DFT results

At the WC level, SrGa2Ge2O8 [P-3] (remark: doubtful: it includes the strain energy of another functional's geometry) shows an E_form of -1.95 eV atom⁻¹.
According to DFT-LDA, VRh [Pm-3m] has a total magnetic moment per atom of 0.70 μB per atom.
At the DFT (PBEsol) level, BeCdHgS3 [P3m1] shows an elastic Debye temperature θD of 230.7 K.
According to r2SCAN meta-GGA, KAg2 [Imma] has a volume per atom of 26.5 Å3/atom.
At the r2SCAN meta-GGA level, Ga3PAsSb [P3m1] (on the lattice of In3PAsSb) shows a lowest Γ-point phonon frequency excluding acoustic modes (imaginary reported as negative) of 35.52 cm⁻¹.
According to DFT-LDA, BaPdO3 [P63mc] (remark: doubtful: it includes the strain energy of another functional's geometry) has an E_form of -1.85 eV atom⁻¹.
According to DFT (PBEsol), Rb2Cu2SSe [Amm2] (on the lattice of Cs2Cu2SSe) has a static relative permittivity of 10.7.
According to r2SCAN meta-GGA, Na2Bi2O2SSe [P4mm] ([001] axis strained uniaxially by -0.75%) has an E_strain of 0.256 meV/atom and a uniaxial stress σ (positive in tension) of -0.573 GPa.
According to GAM, wurtzite GaN [P63mc] (+1% biaxial strain in the (10-10) plane) has an E_strain of 2.328 meV/atom and an average of the two in-plane principal stresses (tension taken as positive) of 3.260 GPa.
At the rVV10 level, SnPb3Se2Te2 [R3m] shows an effective mass of electrons of 0.12 m0.
At the r2SCAN meta-GGA level, Co6Zn3Si2Ge [Cmmm] ((001) in-plane biaxial strain of -2%) shows a strain along the (001) plane normal of 3.709 %.
At the DFT (PBEsol) level, Ti3NbGa2N2 [P3m1] shows a lowest Γ-point phonon frequency excluding acoustic modes (imaginary reported as negative) of 93.90 cm⁻¹.
At the optB86b-vdW level, Ru3Pt2Ni [P4/mmm] ((100) in-plane biaxial strain of +0.75%) shows an average DOS within approximately ±0.2 eV of the Fermi level of 1.368 states/eV per atom, an E_strain of 2.246 meV/atom and an average of the two in-plane principal stresses (tension taken as positive) of 3.652 GPa.
In the lab, Mn3Ge (D0_22, I4/mmm) shows a saturation moment per atom of 0.23 μB (298 K, composition Mn3.4Ge). According to r²SCAN+rVV10, D019 Mn3Ge has a total magnetic moment per atom of 2.61 μB per atom.
According to rev-vdW-DF2, ordered Cs0.5K0.5CdAs0.5P0.5 [C2/m] (remark: doubtful: it includes the strain energy of another functional's geometry) has an E_form of -0.39 eV atom⁻¹.
According to HSE06+D3, YAlSe3 [R3m] (in the unit cell of BiAlSe3) has a mean NN distance of 2.636 Å and an Y-site bond length averaged over the 6 nearest neighbours of 2.832 Å.
According to DFT (PBEsol), IrRhHgGa [F-43m] has a volume per atom of 15.2 Å3/atom.
At the rVV10 level, ordered Hf0.8Ti0.2S1.2Se0.8 [P3m1] shows a computed band gap Eg of 0.24 eV.
According to DFT (PBEsol), W3Nb [Cmcm] has a bulk modulus B0 of 286 GPa.
According to DFT (PBEsol), SrIr3Ga2 [P6/mmm] has a lowest Γ-point phonon frequency excluding acoustic modes (imaginary reported as negative) of -88.91 cm⁻¹.
At the Stillinger-Weber (force field) level, ordered Hg0.25Zn0.75Se0.5Te0.5 [P3m1] (remark: without LO-TO splitting) shows a highest optical phonon frequency at Γ of 316 cm⁻¹.
According to TM, RbInF2Cl2 [P4/mmm] has a hole eff. mass (directional harmonic avg.) of 0.869 m0 and a median of the optical transition energies of 10.18 eV.
At the rVV10 level, ordered Al0.5Ga0.5S [Cm] shows a bulk modulus B0 of 31 GPa.
According to optB88-vdW, ordered In0.4Ga0.6N [I-4m2] has a hole eff. mass (directional harmonic avg.) of 0.185 m0.